First-principles data

Compound	Space group	Case	Functional	Remark	Theoretical smallest direct gap [eV]
CsBeBr$_{3}$	Cmc2$_{1}$, orthorhombic	(010)-oriented surface, 21.4 Å thick film	N12-SX	doubtful: the cells may differ in a second way, such as a distortion that only some of them made, so their differences needn't come from the stated change	5.728
Rb2K2CdP2	R-3m	(11-20) surface, 14.5 Å film	r2SCAN+D3(BJ)	-	0.749